{"formula": "LaAu2Ga2Sn", "sg": "P-3m1", "xc": "r2SCAN", "unscreened intraband plasma energy [eV]": 5.02, "lowest bare plasma energy over all polarisations [eV]": 3.91, "lowest plasmon frequency [eV]": 12.60, "plasmonic FOM (−Re ε/Im ε) at 633 nm": 0.45, "total solar absorptance of an opaque surface [%]": 31, "daylight transmission at 10 nm thickness [%]": 21}
{"formula": "MgNbRu2", "sg": "No. 225", "xc": "r2SCAN", "unscreened intraband plasma energy [eV]": 5.00, "lowest plasmon frequency [eV]": 16.39, "total solar absorptance of an opaque surface [%]": 43, "daylight transmission at 10 nm thickness [%]": 16, "mean imaginary part of the interband dielectric function from 800 to 2500 nm": 24}